Formula	Case	Functional	Remark	Result
a bilayer of α-In2Se3-type Ga2Se3 (fourfold side up) on α-In2Se3-type Ga2Se3 (fourfold side down) sliding from AbBcA BaCcB to AbBcA CbAaC stacking	sites lettered from the bottom, anions in capitals	rev-vdW-DF2	not checked against measurements; sensitive to the choice of valence shells; a change to the β form may be easier than sliding	sliding barrier ΔE 18.18 meV per unit cell; energy barrier per unit area for interlayer sliding 1.448 meV/Å^2
HfS2 on ZrS2 (antiparallel heterobilayer, AbC AcB → AbC BaC sliding)	stacking sequence read from the bottom up, capital letters denote anions, lattice-matched by strain	r2SCAN+rVV10	not checked against measurements	sliding barrier (out of AbC AcB stacking) 12.80 meV per unit cell; sliding barrier per area (out of AbC AcB stacking) 1.109 meV/Å²; sliding barrier (out of AbC BaC stacking) 10.89 meV per unit cell; peak interlayer shear stress (out of AbC AcB stacking) 258 MPa
antiparallel-stacked SnSe2 bilayer (interlayer sliding, AbC AcB → AbC BaC)	layers pressed together at 4 GPa, registry given from bottom to top, anions as capital letters	optB86b-vdW	not checked against measurements; sensitive to the choice of valence shells	sliding barrier ΔE 69.62 meV per unit cell; energy barrier per unit area for interlayer sliding 5.477 meV/Å^2; maximum lateral force per unit area during interlayer sliding 1239 MPa
parallel-oriented MoS2 bilayer during a lateral shift of its top layer from AbA BcB to AbA CaC stacking	layers pressed together at 8 GPa, registry given from bottom to top, anions as capital letters	optB86b-vdW	not checked against measurements; sensitive to the choice of valence shells	sliding barrier ΔE 59.75 meV per unit cell; energy barrier per unit area for interlayer sliding 6.905 meV/Å^2; maximum lateral force per unit area during interlayer sliding 1890 MPa
two-quintuple-layer α-In2Se3 slab (tetrahedral sides adjoining the van der Waals gap) during interlayer slip from AcBbA-BcCaB to AcBbA-CaAbC	biaxial strain of +4%, stacking sequence read from the bottom up, capital letters denote anions	r2SCAN+rVV10	not checked against measurements; a change to the β form may be easier than sliding	sliding barrier ΔE 27.34 meV per unit cell; energy barrier per unit area for interlayer sliding 1.799 meV/Å^2
bilayer of α-In2Se3-type In2S3 (fourfold side down) sliding from AbBcA BaAcB to AbBcA CbBaC stacking	anion positions in capital letters, lowest atomic plane first	LDA	not checked against measurements; rough, as the gap is nearly or fully closed; a layer's own planes slip at some shifts, so it may keep its form only by symmetry; a change to the β form may be easier than sliding	sliding barrier (out of AbBcA BaAcB stacking) 21.86 meV per unit cell; sliding barrier per area (out of AbBcA BaAcB stacking) 1.726 meV/Å²; sliding barrier (out of AbBcA CbBaC stacking) 21.21 meV per unit cell
antiparallel-stacked SnS2 bilayer (interlayer sliding, AbC AcB → AbC BaC)	layers pressed together at 1 GPa, registry given from bottom to top, anions as capital letters	optB86b-vdW	not checked against measurements; sensitive to the choice of valence shells	sliding barrier ΔE 28.92 meV per unit cell; energy barrier per unit area for interlayer sliding 2.480 meV/Å^2; maximum lateral force per unit area during interlayer sliding 591 MPa
0°-aligned H-MoTe2 bilayer undergoing interlayer slip from AbA BcB to AbA CaC	layers pressed together at 8 GPa, registry given from bottom to top, anions as capital letters	rev-vdW-DF2	not checked against measurements; sensitive to the choice of valence shells	sliding barrier ΔE 94.49 meV per unit cell; energy barrier per unit area for interlayer sliding 8.792 meV/Å^2; maximum lateral force per unit area during interlayer sliding 2156 MPa
PtSe2 on HfSe2 (antiparallel heterobilayer, AbC AcB → AbC BaC sliding)	stacking sequence read from the bottom up, capital letters denote anions, lattice-matched by strain	r2SCAN+rVV10	not checked against measurements	sliding barrier (out of AbC AcB stacking) 24.35 meV per unit cell; sliding barrier per area (out of AbC AcB stacking) 2.036 meV/Å²; sliding barrier (out of AbC BaC stacking) 8.50 meV per unit cell; peak interlayer shear stress (out of AbC AcB stacking) 410 MPa
antiparallel bilayer of PtSe2 on GaSe sliding from AbbA BaC to AbbA CbA stacking	stacking sequence read from the bottom up, capital letters denote anions, lattice-matched by strain	r2SCAN+rVV10	not checked against measurements	sliding barrier (out of AbbA BaC stacking) 16.27 meV per unit cell; sliding barrier per area (out of AbbA BaC stacking) 1.359 meV/Å²; sliding barrier (out of AbbA CbA stacking) 15.32 meV per unit cell
bilayer of α-In2Se3-type Ga2S3 (fourfold side up) on α-In2Se3-type Ga2S3 (fourfold side down) sliding from AbBcA BaCcB to AbBcA CbAaC stacking	anion positions in capital letters, lowest atomic plane first	optB86b-vdW	not checked against measurements; sensitive to the choice of valence shells; a change to the β form may be easier than sliding	sliding barrier ΔE 15.72 meV per unit cell; energy barrier per unit area for interlayer sliding 1.393 meV/Å^2
parallel-oriented WS2 bilayer during a lateral shift of its top layer from AbA BcB to AbA CaC stacking	layers pressed together at 2 GPa, registry given from bottom to top, anions as capital letters	optB86b-vdW	not checked against measurements; sensitive to the choice of valence shells	sliding barrier ΔE 26.12 meV per unit cell; energy barrier per unit area for interlayer sliding 3.005 meV/Å^2; maximum lateral force per unit area during interlayer sliding 828 MPa